{"formula": "TiTa3C2Ge2", "sg": "P3m1, No. 156", "xc": "PET-OMat-S (machine-learned potential)", "bulk modulus [GPa]": 191}
{"formula": "CdBeSe2", "sg": "I-42d, No. 122", "xc": "PET-MAD-S 1.6 (machine-learned potential)", "bulk modulus [GPa]": 61}
{"formula": "KHBr2", "sg": "R-3m, No. 166", "xc": "HSE06", "bulk modulus [GPa]": 9}
{"formula": "LiBiSi2O6", "sg": "R3", "xc": "CHGNet 0.3.0 (machine-learned potential)", "bulk modulus [GPa]": 177}
{"formula": "ordered Mg0.5Cd0.5S", "sg": "Amm2, No. 38", "xc": "r2SCAN", "bulk modulus [GPa]": 28}
{"formula": "Cu2MoTaTi2", "sg": "P4mm, No. 99", "xc": "PBEsol", "bulk modulus [GPa]": 174}
{"formula": "CaB2S4", "sg": "I4/m, No. 87", "xc": "PBEsol", "bulk modulus [GPa]": 35}
{"formula": "Sc2AgLiSe4", "sg": "I-4, No. 82", "xc": "PBEsol", "bulk modulus [GPa]": 41}
{"formula": "PdNi6", "sg": "R-3m", "xc": "EAM (force field)", "bulk modulus [GPa]": 169}
{"formula": "CoIr", "sg": "Pm-3m, No. 221", "xc": "HSE06", "remark": "not the ground state", "bulk modulus [GPa]": 257}
{"formula": "CdK2GeO4", "sg": "I-4, No. 82", "xc": "MACE-MPA-0 (machine-learned potential)", "bulk modulus [GPa]": 47}
{"formula": "ZnPd2Ag", "sg": "Fm-3m, No. 225", "case": "starting from the Fm-3m structure", "xc": "r2SCAN", "bulk modulus [GPa]": 148}
{"formula": "HfNbO4", "sg": "C2/m", "xc": "PET-OMat-S (machine-learned potential)", "bulk modulus [GPa]": 168}
{"formula": "Ni2CoAlC", "sg": "P4/mmm, No. 123", "xc": "PBEsol", "bulk modulus [GPa]": 231}
{"formula": "ordered Ga0.4Al0.6As0.8Sb0.2", "sg": "Imm2, No. 44", "xc": "PET-OMat-S (machine-learned potential)", "bulk modulus [GPa]": 60}
{"formula": "ordered AlP0.125As0.5Sb0.375", "sg": "R3m, No. 160", "xc": "PET-MAD-S 1.6 (machine-learned potential)", "bulk modulus [GPa]": 61}